formula, symmetry, system, functional, remark, result
LiAg2ScBi2, C2/m, -, DFT (PBEsol), doubtful, cell parameter a 7.900 Å
WRu12, Im-3, -, DFT (r2SCAN), -, cell parameter a 7.174 Å; ρ_calc 12.56 g/cc; mean distance to the closest neighbouring atom 2.591 Å; separation of the closest pair of atoms 2.586 Å
Ir7Ga, Fm-3m, "Ni-on-Ir substitution (NiIr) (next to 12 Ir), dopant: Ni, 14.3%", DFT (r2SCAN), -, cell parameter a 7.620 Å; average nearest-neighbor distance at the 12-coordinate dopant site 2.694 Å; volume change per atom -2.452 %
La8GeSe4S3, R-3m, "Br-on-Se substitution (BrSe) (site 2 of 2), dopant: Br, 12.5%", DFT (r2SCAN), -, cell parameter a 8.529 Å; unit-cell edge length c 21.20 Å; average nearest-neighbor distance at the 6-coordinate dopant site 3.206 Å; volume change per atom 0.281 %
MgZr2In5, Pbam, "Cd-on-In substitution (CdIn) (site 2 of 3), substitution level 1/20", DFT (r2SCAN), -, cell parameter a 6.245 Å; b-axis length 12.51 Å; unit-cell edge length c 4.450 Å; average nearest-neighbor distance at the 12-coordinate dopant site 3.124 Å; volume change per atom -0.446 %
SrYSb, I4/mmm, -, DFT (r2SCAN), -, cell parameter a 4.834 Å; unit-cell edge length c 17.25 Å; ρ_calc 4.916 g/cc; mean distance to the closest neighbouring atom 3.316 Å; separation of the closest pair of atoms 3.258 Å
Mg2AgInTe4, I-42m, "Sc-on-In substitution (ScIn), substitution level 1/5", DFT (r2SCAN), -, cell parameter a 6.508 Å; unit-cell edge length c 12.83 Å; average nearest-neighbor distance at the 4-coordinate dopant site 2.792 Å; volume change per atom 0.032 %
ZrSc3N4, Pm-3m, "C-on-N substitution (CN) (next to 6 Sc), substitution level 1/16", DFT (r2SCAN), -, cell parameter a 4.535 Å; average nearest-neighbor distance at the 6-coordinate dopant site 2.263 Å; volume change per atom 0.688 %
Hf4SbAs2P, P-6m2, -, DFT (r2SCAN), -, cell parameter a 3.804 Å; unit-cell edge length c 12.94 Å
Cu2CdGeS2Te2, Fmm2, -, DFT (r2SCAN), -, cell parameter a 8.241 Å; b-axis length 8.285 Å; unit-cell edge length c 11.23 Å
LaY2Ni4Zn2, C2/m, "Ti substituting for Y, 1 in 8", DFT (r2SCAN), -, cell parameter a 9.665 Å; b-axis length 4.137 Å; unit-cell edge length c 8.059 Å; average nearest-neighbor distance at the 13-coordinate dopant site 2.976 Å; volume change per atom -1.858 %
zircon-type gadolinium orthovanadate, -, "Cd-on-Gd substitution (Cd_Gd), substitution level 1/6", DFT (PBEsol), -, cell parameter a 7.168 Å; unit-cell edge length c 6.311 Å; average nearest-neighbor distance at the 8-coordinate dopant site 2.433 Å; volume change per atom -0.233 %
C11b molybdenum digermanide, -, "vanadium-on-Mo substitution, substitution level 1/9", DFT (r2SCAN), -, cell parameter a 3.312 Å; unit-cell edge length c 8.197 Å; average nearest-neighbor distance at the 10-coordinate dopant site 2.690 Å; volume change per atom -0.377 %
TiMnO4, I-4m2, -, DFT (r2SCAN), -, cell parameter a 3.739 Å; unit-cell edge length c 9.342 Å
La6Sc3PdIr11Sb9, C222, -, DFT (r2SCAN), -, cell parameter a 6.180 Å; b-axis length 18.73 Å; unit-cell edge length c 11.24 Å
TiIrAl5, P4/mmm, -, DFT (r2SCAN), -, cell parameter a 4.141 Å; unit-cell edge length c 6.590 Å
lead tetroxide, Pbam, -, hybrid DFT (HSE06), -, cell parameter a 7.147 Å; b-axis length 9.945 Å; unit-cell edge length c 3.439 Å
CaAu5Ga2, Immm, -, DFT (r2SCAN), -, cell parameter a 4.076 Å; b-axis length 7.208 Å; ρ_calc 12.28 g/cc; mean distance to the closest neighbouring atom 2.599 Å; average distance between Ga and its 7 nearest neighbours 2.671 Å
HfNbCuSi2, C2/m, "W substituting for Nb, 1 in 6", DFT (r2SCAN), -, cell parameter a 9.644 Å; b-axis length 3.800 Å; unit-cell edge length c 9.330 Å; average nearest-neighbor distance at the 8-coordinate dopant site 2.748 Å; volume change per atom -0.736 %
SnGeTe3, Ima2, -, DFT (PBEsol), -, cell parameter a 4.143 Å; b-axis length 12.58 Å; unit-cell edge length c 11.90 Å
Sb3AsTe3, C2/m, -, r2SCAN+D3(BJ), -, cell parameter a 7.278 Å; b-axis length 4.208 Å; unit-cell edge length c 27.96 Å
SrNiSiN, P4/nmm, "C substituting for N, 1 in 8", DFT (r2SCAN), -, cell parameter a 3.783 Å; unit-cell edge length c 8.749 Å; average distance from the dopant site to its nearest neighbor 1.741 Å; volume change per atom 1.070 %
Co2AgAl, P-6m2, -, DFT (r2SCAN), -, cell parameter a 2.708 Å; unit-cell edge length c 8.404 Å; ρ_calc 7.864 g/cc; mean distance to the closest neighbouring atom 2.553 Å; separation of the closest pair of atoms 2.501 Å
rhombohedral LaGaO3, R-3c, "Mo substituting for Ga, 1 in 8", DFT (r2SCAN), -, cell parameter a 5.566 Å; unit-cell edge length c 13.39 Å; average nearest-neighbor distance at the 6-coordinate dopant site 2.078 Å; volume change per atom 1.592 %